Simulation summary

According to HSE, Rh2PtIn in P4/mmm (remark: without LO-TO splitting) has a highest phonon wavenumber at q = 0 (without LO–TO splitting) of 224 cm-1.
According to GGA-PBEsol, Ba4N2HI in R-3m (uniaxially strained by +2.25% along [0001]) has a strain energy of 2.218 meV/atom and a uniaxial stress (tension positive) of 1.200 GPa.
At the GGA-PBEsol level, Cu2SiO4 in I-42d shows a theoretical band gap of 0.00 eV.
At the DFT-LDA level, ScGe in Cmcm (+1.6% biaxial strain in the (001) plane) (remark: without LO-TO splitting) shows a highest phonon wavenumber at q = 0 (without LO–TO splitting) of 268 cm-1.
According to r²SCAN+D4, CaCdZn2S4 in Amm2 has a theoretical band gap of 2.18 eV.
At the PET-MAD-S 1.6 (machine-learned potential) level, LuPb in Cmcm shows an atomic volume of 27.2 A^3/atom.
According to SevenNet-0+D3(BJ) (machine-learned potential), GaBiCl6 in P312 has a G_Hill of 5.01 GPa, a Young's modulus (Voigt–Reuss–Hill average) of 13.19 GPa, a C11 of 30.59 GPa, a C12 of 15.89 GPa, a C13 of 1.95 GPa and a C33 of 17.36 GPa.
At the PBEsol+SOC level, LiTlMoF6 in P312 shows a near-Fermi-level density of states (DOS, window half-width ≈ 0.2 eV) of 0.759 states/eV per atom, a largest atomic spin magnetic moment of 1.669 μ_B and a maximum magnitude of the site-projected orbital moment of 0.268 μ_B.